Computed values

crystal	space group	system	method	remark	result
nickel (Ni)	No. 225	[011] step on the (100) surface, stepped (5 $\bar{1}$ 1) face without reconstruction, monolayer steps, 6.1 Å terrace width, 7-coordinate Ni atom counting bonds up to 2.94 Å	PBEsol	-	atomic shift from the bulk-truncated position perpendicular to the vicinal plane (positive toward the vacuum) -0.11 angstrom; average bond length change relative to bulk -1.9 %; centre of the occupied d band (ε$_d$ − E$_F$) -1.68 eV; on-site magnetic moment m 0.74 Bohr magnetons
amorphous indium gallium zinc oxide with an atomic ratio of In:Ga:Zn = 1:4:1	-	O atom (bonded to 1 In and 2 Ga; 2.76 Å from the defect) at an O vacancy holding two H (charge 0; as two H on metals; the missing O was bonded to 1 In, 1 Ga and 1 Zn; nearest metals Zn at 2.1 Å, Ga at 2.2 Å, In at 2.6 Å, Ga at 2.8 Å and Zn at 3.1 Å)	r2SCAN	not checked against measurements; a learned potential made the glass; with the core hole its sign may differ	initial-state ΔBE(O 1s) vs. the O mean in the defect-free film 0.22 eV; O 1s binding energy shift without final-state effects, relative to the same atom in the absence of the defect 0.07 eV
reaction Rh(CH2CHCHCH2)(Cp)* + O* → Rh(Cp)* + CH2CHCH(CH2)O* on Rh(100)	-	-	harmonic transition-state theory on r²SCAN+rVV10//rev-vdW-DF2	the same calculation in rev-vdW-DF2 missed its lab check on barriers; the saddle is only one stage's, and another may be higher; a lower path, on which other bonds change too, may exist; DFT didn't follow the whole path	log10 of the reverse rate constant in s⁻¹ at 300 °C, per site at unit coverages -6.4
gaseous Ni(CH3)2	-	-	PW6B95-D3(BJ)//ωB97X-D3(BJ)	a ground state's spin is unsure	singlet–triplet energy difference (singlet minus triplet) -1.5 kJ mol⁻¹
HfZrO4	Pc	F on O's site next to Y on Zr's site, polar orthorhombic phase, Hf and Zr in alternate (001) planes, charge +1, spin 1/2, on the O site with 1 Hf and 2 Zr at a mean 2.11 Å, about C1 symmetry, nucleus: O with 2 Hf at 2.09 to 2.13 Å and 1 Zr at 2.19 Å, 2.7 Å from the atom with the most spin	DD-PBE0 on HSE06 geometries	a lower, rearranged state exists	isotropic hyperfine parameter a for ¹⁷O -7.05 MHz; anisotropic part b of the ¹⁷O hyperfine interaction (A∥ = a$_{iso}$ + 2b) -8.24 MHz; ¹⁷O quadrupolar coupling constant C$_Q$ 0.82 MHz; Voronoi spin population of the atom 0.047 electrons
monoclinic gallium sesquioxide	-	Tc replacing Ga, charge +2, spin 1, on the Ga site with 6 O at a mean 2.00 Å, about C1 symmetry, nucleus: Ga with 4 O at 1.81 to 1.91 Å, 3.41 Å from the atom with the most spin	HSE06	the isotropic part lacks core polarization	smallest-magnitude principal value of the ⁶⁹Ga hyperfine tensor 10.9 MHz; middle principal value of A(⁶⁹Ga) by magnitude 11.0 MHz; ⁶⁹Ga principal hyperfine coupling constant (largest in magnitude) 16.0 MHz
breaking of the Si-Ge bond in a cluster model of SiGe, Si(GeH$_3$)(OH)$_2$-GeH$_3$, on reaction with OH⁻ in the aqueous phase	-	6 added explicit waters, c(etchant) = 1 mol/L, along the associative path	ωB97M-V/SMD//B3LYP-D4	this method missed its lab check	electronic energy of the product complex relative to the isolated reactants -173.2 kJ mol⁻¹
near-interfacial oxygen vacancy in the SiO$_2$/Si(111) system	-	5.3 Å into a-SiO$_2$ from interface 1, 2 Si neighbors, E$_F$ = E$_{VBM}$(Si), O$_2$ molecule reference	HISS	one site in one model; not checked against measurements	formation energy (q = 0) 6.01 eV
V_C near the interface in SiO$_2$/4H-SiC model 3, with SiO$_2$ on both polar faces	-	3.2 Å into the 4H-SiC from interface 2, the C face, (000-1), of 4H-SiC against SiO2, at a site bonded to 4 Si, Fermi level at the VBM of 4H-SiC, against graphite	HSE06	one site in one model; the carrier is trapped on other atoms nearby; involves a charge that breaks a bond of the interface's own; not checked against measurements	formation energy (q = -1) 7.18 eV; formation energy (q = -2) 9.68 eV
Ru(0001), with a quarter layer of O in hcp hollows (2×2)	-	band of the skeletal bend at N bonded to two C, Ru and Ti (mixed with the Ti-N stretch of N bonded to two C, Ru and Ti; the higher in wavenumber of 2 such; one mode per cell) at the reacting site after the step Ti(NMe2)4 → Ti(NMe2)3* + NMe2*, 1.0 nm² supercell	PBEsol	not checked against measurements; the product may have lower forms	I$_{IR}$ per cell (E ⊥ surface) 0.0 km/mol
amorphous In-Ga oxide (In:Ga = 1:1)	-	O atom (bonded to 4 In at 2.07 to 2.21 Å), defect-free, quenched sample 7	HSE06 on r²SCAN geometries	such values missed their lab check; a learned potential made the glass	¹⁷O quadrupole coupling constant (C_Q) 1.90 MHz
anion-doped polar o-Hf$_{0.5}$Zr$_{0.5}$O$_2$ with 1.56% of the anion sites occupied by C and 1.56% of the O sites vacant as charge compensation	-	σ = 0, Hf$_{16}$Zr$_{16}$CO$_{62}$ SQS (one configuration), monodomain, direction 1 = longest axis, direction 3 = +P defined from the fluorite structure	r²SCAN+rVV10	-	clamped-ion contribution to the piezoelectric constant e33 0.60 C/m2; internal-relaxation part of the piezoelectric stress coefficient e33 -1.71 C/m2; clamped-ion elastic modulus C33 448 GPa
gadolinium-doped ZrO$_2$ in the polar Pca2_1 phase, Gd on 12.5% of cation sites with compensating V_O on 3.12% of O sites	-	film orientation (001), biaxial strain +2%, alloy model: one Zr$_{28}$Gd$_4$O$_{62}$ SQS, domain state: single, tensor axes: 1 = long axis, 3 = P direction from the fluorite reference	PBEsol	not checked against measurements; a more distorted form of the stress-free polar phase is lower	elastic stiffness constant C$_{44}$ 66 GPa; elastic stiffness constant C$_{55}$ 52 GPa; elastic stiffness constant C$_{66}$ 79 GPa
aluminium trifluoride (AlF$_3$)	-	F primary knock-on atom (PKA), α-AlF$_3$ lattice, atom bound to 2 Al, 176-atom simulation cell, 0 K, knock-on along [-0.58 -0.37 0.94 1], 82° from the nearest bond direction, trajectory line passing 0.9 Å from the F atom 2.8 Å in front, single simulation with 18.8 eV given to the recoil	r²SCAN molecular dynamics	-	PKA displacement at t = 3.26 fs 0.45 angstrom; PKA displacement at t = 4.07 fs 0.56 angstrom; PKA displacement at t = 6.54 fs 0.88 angstrom; PKA displacement at t = 9.08 fs 1.20 angstrom; PKA displacement at t = 13.71 fs 1.68 angstrom; PKA displacement at t = 21.17 fs 2.14 angstrom
loss of one H atom from adsorbed CH$_3$OH to the Mo(321) surface, leaving CH$_3$O* and H*, at a CH$_2$CHCH$_2$ precoverage of 2.7 per nm²	-	1.11 nm² surface supercell	RPBE//rev-vdW-DF2	the reactant is unbound in this method, so this means little	intrinsic activation energy of the surface step, from the adsorbed reactant 0.13 eV
Si$_4$O$_5$N$_2$/Si(001)	-	N dangling bond (backed by two Si) with O in place of the N (charge 0; 3.6 Å into the amorphous Si4O5N2 from the interface; nearest its centre are O at 0.0 Å, Si at 1.6 Å and Si at 1.6 Å) in a stack	PBEsol on HSE06 geometries	atoms' shifts narrowly missed their lab check; one small model of the interface	initial-state Si 2p BE with the defect minus that without it, for one atom 3.3 Å from the defect center 0.04 eV; initial-state O 1s BE with the defect minus that without it, for one atom 3.3 Å from the defect center -0.03 eV; initial-state Si 2p BE with the defect minus that without it, for one atom 3.4 Å from the defect center 0.02 eV; initial-state O 1s BE with the defect minus that without it, for one atom 3.4 Å from the defect center 0.01 eV; initial-state Si 2p BE with the defect minus that without it, for one atom 3.5 Å from the defect center 0.05 eV; initial-state O 1s BE with the defect minus that without it, for one atom 3.5 Å from the defect center -0.17 eV
Al$_7$BN$_8$	No. 8	Er replacing Al, atomically ordered alloy, substitution at the 4b Wyckoff site, 4 neighbouring N atoms, average site–N distance 1.90 Å	HSE06	this charge state isn't settled	shortest Er–N bond length, q = +3 2.15 angstrom; Er displacement from the ideal lattice site, charge state +3 0.36 angstrom; shortest Er–N bond length, q = +2 2.14 angstrom; Er displacement from the ideal lattice site, charge state +2 0.32 angstrom; shortest Er–N bond length, q = 0 2.14 angstrom; Er displacement from the ideal lattice site, charge state 0 0.18 angstrom
bare Al(111)	-	B atom (in BH2; bonded to 2 H, and to 3 Al of the surface) of the adsorbed product of the step BH3 → BH2* + H*, coverage 0.91 per nm²	RPBE ΔSCF on r²SCAN+rVV10 geometries	its lab check passed, but had no case like this; the product may have lower forms	B 1s BE (vs. E$_F$, one-point calibration to experiment) 187.81 eV
interstitial C at the asymmetric 35.4° grain boundary (1 -4 1)/(-11 -4 5) (Σ27) in fcc Ir	-	site ranked 105 of 148 from the most stable by a learned potential, 1.06 solute atoms per nm²	r2SCAN	-	minimum C-Ir distance 1.98 angstrom; net Bader charge of the C solute atom -0.64 e; Voronoi polyhedron volume of the C impurity 8.8 Å³
short-circuited Mo(110)/Hf$_{0.5}$Zr$_{0.5}$O$_2$(001)/Mo(110) capacitor with a polar Pca2_1 film	-	8 cation planes thick, ordered alloy, bcc Mo strained to fit the film, abrupt single-domain model, polarization counted from cubic fluorite, with Mo in place of all the outermost cations and 1 O added for each outermost cation at its top interface, polarized away from the top interface, at the interface that the polarization points away from	r²SCAN+rVV10	not checked against measurements; the film became distorted at an interface; the film reconstructed here	density of atomic contacts across the interface between film-side O and electrode-side Mo 32.8 per nm²; shortest O(film)–Mo(electrode) distance 2.03 angstrom; ⟨d⟩ of O(film)–Mo(electrode) contacts 2.15 angstrom; surface density of atomic contacts between the film's molybdenum and the electrode's molybdenum 24.0 per nm²; smallest d(Mo–Mo) between film and electrode 2.69 angstrom; average molybdenum–molybdenum contact distance between the film and the electrode 3.25 angstrom
carborundum (SiC)	No. 186	B interstitial at the Si-core 90° basal Shockley partial dislocation, 4H polytype, Burgers vector 1/3⟨1-100⟩, line along ⟨11-20⟩, glide plane (0001), core structure: glide set, with the single-period reconstruction, one defect per 12.3 Å of line	r2SCAN	-	nearest-neighbor distance of B at the dislocation core, charge state +1 1.47 angstrom; q_Löwdin(B) at the dislocation core, defect charge q = +1 -0.47 e; lowest-energy site to core center distance (q = +1) 0.8 angstrom; ΔV/V (Voronoi) of its most favorable site in the clean core (q = +1) 7.2 %
strontium-doped HfO$_2$ in the polar Pca2_1 phase, Sr on 6.25% of cation sites with compensating V_O on 3.12% of O sites	-	(111) layer under equibiaxial strain of +2%, one Hf$_{30}$Sr$_2$O$_{62}$ special quasi-random cell, domain-wall-free switching through Pbcm with oxygen displaced across the cation layers	r2SCAN	the same calculation in r2SCAN+rVV10 missed its lab check; the polar phase is strongly distorted; real films switch at far lower fields	forward-switching intrinsic E$_c$, from the steepest gradient of the energy–polarization path 19.0 MV/cm; intrinsic switching field from the maximum slope of the energy path, backward 18.8 MV/cm
the gas-phase dissociation CoCp(CO)(thf) → CoCp(CO) + THF	-	thf: tetrahydrofuran	B2GP-PLYP-D3(BJ)//ωB97X-D3(BJ)	not checked against measurements; the double hybrid and the other functionals disagree; a ground state's spin is unsure; spin-contaminated	D_0 -0.18 eV
wurtzite GaN	P63mc	Ir on Ga's site, charge 0, spin 1, about Cs symmetry, nucleus: Ga with 4 N at 1.94 to 1.97 Å, 3.26 Å from the atom with the most spin	DD-PBE0 on HSE06 geometries	the isotropic part lacks core polarization	⁶⁹Ga isotropic hyperfine coupling 18.2 MHz; anisotropic part (A∥ − a$_{iso}$)/2 of the ⁶⁹Ga hyperfine interaction 1.11 MHz
O vacancy near the amorphous La$_2$O$_3$/amorphous SiO$_2$ interface	-	3.1 Å from interface 1 in a-La$_2$O$_3$, coordinated by 4 La	HSE06	one site in one model; this method missed its lab check	isotropic La-139 hyperfine coupling constant of the atom with the largest spin density, charge state +1 624.5 MHz
α-quartz SiO2	P3221	Al on Si's site next to Zr on Si's site, net spin 1 μB at charge 0 and 0 μB at charge -1	r²SCAN + one-dimensional multiphonon theory with HSE06 coupling	the pair isn't bound at some charges; from an extrapolated curve; near or past the s-wave limit, so it only shows fast capture; depends on where the coupling is taken; such values missed their lab check badly, and real capture can be far faster	hole capture cross section by direct multiphonon emission at 300 K for the defect in charge state -1 1.3e-12 cm²
monoclinic HfO2	P21/c	Ca on Hf's site next to a vacancy of O, charge -1, spin 1/2, on the O site with 3 Hf at a mean 2.08 Å, about C1 symmetry, nucleus: Ca with 6 O at 2.18 to 2.35 Å, part of the defect, 4.01 Å from the atom with the most spin	HSE06	the isotropic part lacks core polarization	smallest-magnitude principal value of the ⁴³Ca hyperfine tensor -17.0 MHz; ⁴³Ca principal hyperfine constant A$_2$ (middle in magnitude) -17.3 MHz; principal ⁴³Ca hyperfine coupling largest in magnitude -23.8 MHz
clean InSb(110) surface	-	reaction PH3(g) → PH2* + H* (dissociative adsorption; PH2 goes to the In atom and H to the Sb atom) at two bonded surface atoms (bare In and bare Sb), surface cell area 1.80 nm²	r²SCAN+rVV10	-	TS distance between the P and In atoms that become bonded 2.58 angstrom; TS distance between the H and Sb atoms that become bonded 1.90 angstrom; TS bond length of the P–H bond that is cleaved 1.89 angstrom; lower bound on the size of the imaginary frequency along the reaction coordinate at the TS 756 cm⁻¹
Nb	Im-3m	free-standing 1.17 nm thick (110) film, 5 atomic layers, with 6.4 N atoms/nm² adsorbed in an ordered layer on the top face	RPBE on rescaled r²SCAN geometries	not checked against measurements	surface binding energy per adsorbed N atom with respect to ½ N$_2$ (negative if favourable, not ZPE-corrected) -1.46 eV
amorphous In-Zn oxide (In:Zn = 1:3)	-	O atom (neighbours Zn at 1.91 Å (which has 3 O), Zn at 1.98 Å (4 O), Zn at 2.10 Å (4 O), In at 2.36 Å (5 O); 2.61 Å from the defect) at an O vacancy (charge 0; the missing O was bonded to 2 In and 2 Zn; nearest metals Zn at 1.8 Å, In at 2.2 Å, In at 2.2 Å, Zn at 2.4 Å and Zn at 3.1 Å), 1 eV broadening, energy scale calibrated to ZnO's measured peak	r²SCAN with half a core hole	such values missed their lab check; a learned potential made the glass; it may ionize in a larger cell	E$_{onset}$ (O K-edge, σ = 0.25 Mb) 531.03 eV; normalized first moment of the O K-edge XAS spectrum over 528–548 eV 538.48 eV; 1st peak energy in O K-XANES (of 2 peaks) 534.7 eV; energy of the 2nd of 2 peaks in the O K-edge XANES 545.8 eV
the aqueous equilibrium [Sb(H3SiO4)(OH)2] + H2O ⇌ [Sb(H2SiO4)(OH)2(H2O)]⁻ + H⁺	-	ligand, in any protonation state: silicate	r²SCAN-D4/SMD//B3LYP-D4 with no outer waters and a literature proton hydration energy	the same calculation in ωB97M-V/SMD missed its lab check; the method's mean absolute error on like measurements is 4.0 log units	pK_a at 25 °C 12.9
CrO$_2$Cl$_2$ + N$_2$H$_4$ → CrO(NH$_2$NH)(OH)Cl$_2$ (addition, gas phase)	-	-	ωB97X-D3(BJ)	spin-contaminated; hybrids probably favor this open-shell state too much	ΔS$_r$(T = 298 K, P = 1 bar) -156.1 J/(mol K); ZPE correction to ΔH$_{rxn}$ 0.6 kJ mol⁻¹